Simulation summary

NbTi2Sb (Ama2, orthorhombic) by DFT-r2SCAN -> density of states N(E) averaged over approximately E_F ± 0.2 eV 1.320 states/eV per atom
LiCd9 (Pmmm, orthorhombic) by optPBE-vdW (remark: doubtful: it relaxed to a cell whose proportions differ from the given one's by over 8%) -> density of states N(E) averaged over approximately E_F ± 0.2 eV 0.308 states/eV per atom
Sn2Li2La3 (Immm, orthorhombic) by DFT-r2SCAN -> density of states N(E) averaged over approximately E_F ± 0.2 eV 0.898 states/eV per atom
CoIr5Ta2 (Amm2, orthorhombic), (001) in-plane biaxial strain of +0.5% by DFT (LDA) -> density of states N(E) averaged over approximately E_F ± 0.2 eV 0.491 states/eV per atom
Ir5Ge2Si3 (P2/m, monoclinic), P = 4.5 GPa by DFT-PBEsol -> density of states N(E) averaged over approximately E_F ± 0.2 eV 0.357 states/eV per atom
Ag3Ni2Y3 (P-62m, hexagonal), (0001) in-plane biaxial strain of +2% by DFT (LDA) (remark: doubtful: the average over energy may be far from the value at the Fermi level itself, and can even change the other way) -> density of states N(E) averaged over approximately E_F ± 0.2 eV 0.742 states/eV per atom
CrWF6 (R-3) by v2-sregTM (remark: doubtful: a missing or small moment may come from starting with too little spin, or none) -> density of states N(E) averaged over approximately E_F ± 0.2 eV 0.940 states/eV per atom, spin polarization around the Fermi energy -27.76 %, largest local magnetic moment (spin contribution) 3.430 μ_B
TiTa4C5 (R-3m, rhombohedral) by DFT-HSE06 -> density of states N(E) averaged over approximately E_F ± 0.2 eV 0.237 states/eV per atom